Computed values

cubic yttrium(III) oxide in #206, Ni_Y center, on the Y site with 6 O neighbours at a mean 2.28 Å, net spin 2 μB at charge -1 and 1 μB at charge -2, in a metastable form at charge -1 | r2SCAN + one-dimensional multiphonon theory with HSE06 coupling (remark: one vibration describes it poorly; the host also self-traps holes; from an extrapolated curve; other routes probably dominate; such values missed their lab check badly, and real capture can be far faster) | direct multiphonon-emission cross section for valence-band hole capture at 300 K, q = -2 1.5e-22 cm²
bixbyite In2O3 in Ia-3, F on O's site next to a vacancy of In, on the In site with 6 O neighbours at a mean 2.19 Å, net spin 2 μB at charge +2 and 1 μB at charge +1 | DD-r2SCAN + one-dimensional multiphonon theory with HSE06 coupling (remark: the same atoms are lower as another defect; the host also self-traps holes; from an extrapolated curve; the repulsion is overstated; such values missed their lab check badly, and real capture can be far faster) | direct multiphonon-emission cross section for valence-band hole capture at 300 K, q = +1 4.7e-21 cm²
HfZrO4 in Pc, C on O's site next to interstitial H, on the O site with 2 Hf + 1 Zr neighbours at a mean 2.11 Å, net spin 1 μB at charge 0 and 0 μB at charge -1, in a metastable form at charge -1 | r2SCAN + one-dimensional multiphonon theory with HSE06 coupling (remark: one charge is never the lowest (negative U); depends on where the coupling is taken; such values missed their lab check badly, and real capture can be far faster) | direct MPE electron capture cross section at 300 K (initial charge 0) 1.2e-19 cm²
GaP (gallium(III) phosphide), Ag_Ga center, net spin 1 μB at charge -1 and 0 μB at charge -2 | HSE06 + one-dimensional multiphonon theory (remark: from an extrapolated curve; other routes probably dominate; such values missed their lab check badly, and real capture can be far faster) | direct multiphonon-emission cross section for valence-band hole capture at 300 K, q = -2 1.1e-22 cm² | direct multiphonon-emission cross section for valence-band hole capture at 150 K, q = -2 1.1e-24 cm² | direct multiphonon-emission cross section for valence-band hole capture at 450 K, q = -2 4.9e-21 cm² | hole trapping coefficient at 300 K via direct multiphonon emission, trap charge state -2 prior to capture 1.5e-15 cm³/s | thermal activation energy of σp near 300 K, hole capture by the defect in charge state -2 0.23 eV
Ge (germanium), V_Ge–Liᵢ center, net spin 1 μB at charge -2 and 0 μB at charge -3 | r2SCAN + one-dimensional multiphonon theory with HSE06 coupling (remark: less sure for a partly filled level; the carrier changes its orbital on the way; depends on the cell's size; from an extrapolated curve; other routes probably dominate; such values missed their lab check badly, and real capture can be far faster) | direct multiphonon-emission cross section for valence-band hole capture at 300 K, q = -3 2.9e-23 cm²
AlN (aluminum nitride), Cr_Al center, net spin 2 μB at charge +1 and 3 μB at charge 0 | HSE06 + one-dimensional multiphonon theory (remark: the carrier changes its orbital on the way; other routes probably dominate; such values missed their lab check badly, and real capture can be far faster) | direct multiphonon-emission cross section for valence-band hole capture at 300 K, q = 0 1.7e-23 cm² | direct multiphonon-emission cross section for valence-band hole capture at 150 K, q = 0 1.3e-23 cm² | direct multiphonon-emission cross section for valence-band hole capture at 450 K, q = 0 4.1e-23 cm² | hole trapping coefficient at 300 K via direct multiphonon emission, trap charge state 0 prior to capture 1.6e-16 cm³/s | thermal activation energy of σp near 300 K, hole capture by the defect in charge state 0 0.04 eV
GaN (gallium(III) nitride), Be_Ga–Ca_Ga center, net spin 1 μB at charge -1 and 0 μB at charge -2 | DD-r2SCAN + one-dimensional multiphonon theory with HSE06 coupling (remark: the pair isn't bound at some charges; from an extrapolated curve; other routes probably dominate; such values missed their lab check badly, and real capture can be far faster) | direct multiphonon-emission cross section for valence-band hole capture at 300 K, q = -2 4.8e-17 cm²
anatase titania, V_Ti center, net spin 1 μB at charge -1 and 0 μB at charge -2, in a metastable form at charge -2 | r2SCAN + one-dimensional multiphonon theory with HSE06 coupling (remark: one charge is never the lowest (negative U); such values missed their lab check badly, and real capture can be far faster) | direct MPE electron capture cross section at 300 K (initial charge -1) 1.5e-16 cm²
zircon-type hafnium orthosilicate, vanadium substitutional on Hf, net spin 1 μB at charge 0 and 2 μB at charge -1 | HISS + one-dimensional multiphonon theory with HSE06 coupling (remark: the carrier changes its orbital on the way; from an extrapolated curve; other routes probably dominate; depends on where the coupling is taken; such values missed their lab check badly, and real capture can be far faster) | direct multiphonon-emission cross section for valence-band hole capture at 300 K, q = -1 6e-22 cm²
β-gallia, Ca_Ga–V_Ga center, on the Ga site with 4 O neighbours at a mean 1.84 Å and the Ga site with 6 O neighbours at a mean 2.00 Å, net spin 1 μB at charge +1 and 2 μB at charge 0 | r2SCAN + one-dimensional multiphonon theory with HSE06 coupling (remark: the same atoms are lower as another defect; the spin is unsure; may be a broken-symmetry spin state; the carrier's state changes on the way, so the curve is extrapolated; the carrier changes its orbital on the way; from an extrapolated curve; other routes probably dominate; such values missed their lab check badly, and real capture can be far faster) | direct MPE electron capture cross section at 300 K (initial charge +1) 1.5e-22 cm²
tetragonal strontium titanium oxide in #140, Pt_Ti center, net spin 0 μB at charge 0 and 1 μB at charge -1 | DD-r2SCAN + one-dimensional multiphonon theory with HSE06 coupling (remark: depends on the cell's size; may include a distortion of the host itself; other routes probably dominate; such values missed their lab check badly, and real capture can be far faster) | direct multiphonon-emission cross section for valence-band hole capture at 300 K, q = -1 3e-23 cm²
zinc-blende ZnSe in F-43m, Pb on Zn's site, net spin 0 μB at charge +2 and 1 μB at charge +1 | HSE06 + one-dimensional multiphonon theory (remark: other routes probably dominate; such values missed their lab check badly, and real capture can be far faster) | direct multiphonon-emission cross section for valence-band hole capture at 300 K, q = +1 1.4e-20 cm² | direct multiphonon-emission cross section for valence-band hole capture at 150 K, q = +1 4.6e-21 cm² | direct multiphonon-emission cross section for valence-band hole capture at 450 K, q = +1 2e-20 cm² | hole trapping coefficient at 300 K via direct multiphonon emission, trap charge state +1 prior to capture 1.7e-13 cm³/s | thermal activation energy of σp near 300 K, hole capture by the defect in charge state +1 0.03 eV
Si (silicon), Au_Si–Ge_Si center, net spin 3 μB at charge 0 and 2 μB at charge -1, in a metastable form at charge -1 | HISS + one-dimensional multiphonon theory with HSE06 coupling (remark: the spin is unsure; the pair isn't bound at some charges; from an extrapolated curve; other routes probably dominate; such values missed their lab check badly, and real capture can be far faster) | direct MPE electron capture cross section at 300 K (initial charge 0) 3.1e-19 cm² | direct multiphonon-emission cross section for valence-band hole capture at 300 K, q = -1 1.3e-24 cm²
AlAs (aluminum arsenide), V_Al center, net spin 1 μB at charge -2 and 0 μB at charge -3 | HSE06 + one-dimensional multiphonon theory (remark: such values missed their lab check badly, and real capture can be far faster) | direct MPE electron capture cross section at 300 K (initial charge -2) 1.1e-20 cm² | direct MPE electron capture cross section at 150 K (initial charge -2) 1.6e-22 cm² | direct MPE electron capture cross section at 450 K (initial charge -2) 6.9e-20 cm² | electron capture coefficient Cn at 300 K by direct multiphonon capture, initial charge state -2 2.1e-13 cm³/s | activation energy of the electron capture cross-section near 300 K, charge state -2 0.13 eV
4H-silicon carbide, N_C–V_C center, on the hexagonal site of C and the quasi-cubic site of C, net spin 0 μB at charge +1 and 1 μB at charge 0, in a metastable form at charge +1 | HSE06 + one-dimensional multiphonon theory (remark: other routes probably dominate; such values missed their lab check badly, and real capture can be far faster) | direct multiphonon-emission cross section for valence-band hole capture at 300 K, q = 0 1.4e-19 cm² | direct multiphonon-emission cross section for valence-band hole capture at 150 K, q = 0 7.3e-20 cm² | direct multiphonon-emission cross section for valence-band hole capture at 450 K, q = 0 3.6e-19 cm² | hole trapping coefficient at 300 K via direct multiphonon emission, trap charge state 0 prior to capture 1.3e-12 cm³/s | thermal activation energy of σp near 300 K, hole capture by the defect in charge state 0 0.05 eV
InGaZnO₄ (IGZO) in #10, Ga_Zn–V_In center, with its cations ordered, on the In site with 6 O neighbours at a mean 2.19 Å, net spin 1 μB at charge -1 and 0 μB at charge -2 | r2SCAN + one-dimensional multiphonon theory with HSE06 coupling (remark: from an extrapolated curve; near or past the s-wave limit, so it only shows fast capture; such values missed their lab check badly, and real capture can be far faster) | direct multiphonon-emission cross section for valence-band hole capture at 300 K, q = -2 9.6e-14 cm²